Compound  Space group  Case  Functional  Remark  Mean density of states in a window of roughly ±0.4 eV centred on EF [states/eV per atom]
Au₇Ag₂  P3̄1m, trigonal  zinc-on-gold substitution (Zn_Au) (next to 6 Ag and 6 Au), on 1 of 21 sublattice sites  HSE06  doubtful  0.253
RuNiCu2Al4  Amm2  Si substituting for Al (site 1 of 2), 1 in 16  HSE06  -  0.245